Au2CdSiS3Te (Cm); PBEsol (remark: doubtful: it relaxed to a cell whose proportions differ from the given one's by over 8%); min. optical phonon freq. at Γ (imag. as negative) 28.77 1/cm
ZrTaAlC (No. 187); SCAN+rVV10; formation enthalpy -0.67 eV per atom
Y2MoAl3 (No. 166), on the lattice of Sc2MoAl3; r2SCAN; phonon contribution to the basal-plane electrical resistivity at 300 K 45.37 μΩ·cm; c-axis electron-phonon resistivity at 300 K 47.50 μΩ·cm; EPC constant λ 0.530; electronic mean free path at T = 300 K 4.085 nm
SrGeF6 (No. 225); PBEsol; min. optical phonon freq. at Γ (imag. as negative) -30.28 1/cm